When LaAlTe2 (lanthanum aluminum telluride) in Pm, no. 6 (-3.6% uniaxial strain along [001]) is calculated with DFT-r2SCAN, the energy relative to the unstrained cell is 12.00 meV/atom and the uniaxial stress, positive in tension is -3.686 GPa. When Mg2CdHgTe4 (magnesium cadmium mercury telluride) in P3m1, no. 156 (+1% biaxial strain in the (0001) plane) is calculated with WC, the energy relative to the unstrained cell is 1.274 meV/atom and the mean in-plane stress, positive in tension is 0.657 GPa. When Ba6Sr2MgCa3 intermetallic in Imm2, no. 44 (+0.75% uniaxial strain along [100]) is calculated with PET-MAD-S 1.6 (machine-learned potential), the energy relative to the unstrained cell is 0.127 meV/atom and the uniaxial stress, positive in tension is 0.107 GPa. When AgAlO2 (silver aluminum oxide) in P6_3/mmc, no. 194 (+1% biaxial strain in the (0001) plane) is calculated with OFR2, the energy relative to the unstrained cell is 2.316 meV/atom and the mean in-plane stress, positive in tension is 3.516 GPa.